Simulation summary

## LiAuF$_4$ [C2/c], Cl dopant on a F site, at (0.13, 0.34, 0.18), Wyckoff 8f
r2SCAN with HSE06 band edges results
ZPL (e⁻ capture at q = +1): 3.25 eV
reorganisation energy λ for electron capture by a centre of charge +1: 0.79 eV
average phonon energy for electron capture in charge state +1: 41 meV
Huang–Rhys factor (lower bound) for electron capture in the +1 charge state: 19.2
classical electron capture barrier for charge state +1: 1.90 eV
peak photon energy emitted if electron capture by the +1 charge state is radiative: 2.45 eV

## MgZn2Te3 [Cc], Te on Zn's site, site 4a at 0.0 0.25 0.5
hybrid DFT (HSE06) results
(2−/−) double acceptor level above the valence band: 1.78 eV
(2−/−) double acceptor level below the conduction band: 0.81 eV

## Zn$_4$V$_2$O$_9$ [P2$_1$], H interstitial defect
r2SCAN with HSE06 band edges results
emission FWHM at room temperature for hole capture in charge state 0: 0.60 eV

## alpha-Al$_2$O$_3$ [R-3c], Y dopant on an Al site
r2SCAN with HSE06 band edges results
ZPL (e⁻ capture at q = +1): 6.89 eV
reorganisation energy λ for electron capture by a centre of charge +1: 1.58 eV
average phonon energy for electron capture in charge state +1: 83 meV
Huang–Rhys factor (lower bound) for electron capture in the +1 charge state: 19.0
classical electron capture barrier for charge state +1: 4.46 eV
peak photon energy emitted if electron capture by the +1 charge state is radiative: 5.31 eV

## Al$_2$Si$_2$O$_7$ [C2/c], vacancy on the Al sublattice
r2SCAN with HSE06 band edges results
(3−/2−) triple acceptor level above the valence band: 3.56 eV
(3−/2−) triple acceptor level below the conduction band: 3.63 eV

## Li$_2$HfO$_3$ [C2/c], C dopant on an O site, at (0.23, 0.42, 0.51), Wyckoff 8f
r2SCAN with HSE06 band edges results
remark: further charges may be stable
ZPL (e⁻ capture at q = +4): 3.19 eV
reorganisation energy λ for electron capture by a centre of charge +4: 1.48 eV
average phonon energy for electron capture in charge state +4: 100 meV
Huang–Rhys factor (lower bound) for electron capture in the +4 charge state: 14.8
classical electron capture barrier for charge state +4: 0.50 eV
peak photon energy emitted if electron capture by the +4 charge state is radiative: 1.72 eV

## Ba$_3$Ru$_2$O$_9$ [R-3c], (11-20) slab, top layer Ba$_3$O$_2$, then O
DFT (r2SCAN) results
surface energy per unit area: 0.62 J m⁻²

## 4H-SiC, Si-on-C antisite defect adjacent to an Al dopant on a Si site
hybrid DFT (HSE06) results
remark: Al_Si–Si_C(+4) may not be converged
metastable (3+/4+) transition level above the valence band: 0.54 eV
metastable (3+/4+) transition level below the conduction band: 2.60 eV